First-principles data

Calculations on F6NO2Sb (Cmmm, no. 65) (under 4 GPa pressure) with r²SCAN+D3(BJ) yield an optical transition energy (median) of 11.74 eV.
With r2SCAN, we obtain for CuAu-type As2GaIn an optical transition energy (median) of 3.816 eV and a total energy with respect to the Cmmm structure of -635.8 meV atom⁻¹.
Calculations on AuCl3 (P2_1/c, no. 14) ([001]–[010] shear strain: +4.5%) with r²SCAN+D3(BJ) yield an optical transition energy (median) of 4.519 eV, an E_strained − E_unstrained of 2.091 meV atom⁻¹ and a τ_shear of 0.570 GPa.
With HLE17, we obtain for AsCaO3 (R-3, no. 148) an optical transition energy (median) of 6.285 eV.
Calculations on BIrO3 (R-3c, no. 167) with PBEsol yield an optical transition energy (median) of 5.952 eV.
Calculations on Al4BaCaSe4Te4 (C222, no. 21) with AM05 yield an optical transition energy (median) of 4.833 eV.
Calculations on GeSiO3 (Pm-3m) with HSE06+BSE yield an optical transition energy (median) of 5.813 eV.
With TASK, we obtain for beta-SSn (Cmcm, no. 63) ([010] axis strained uniaxially by +0.8%) an optical transition energy (median) of 3.754 eV.